Simulation summary

Hg2Zn3Te5 (R3m, No. 160)
functional: DFT-HSE06
mean electron effective mass: 0.07 electron masses

InLuRbFrI6 (F-43m, No. 216)
functional: r2SCAN+D4
mean electron effective mass: 0.36 electron masses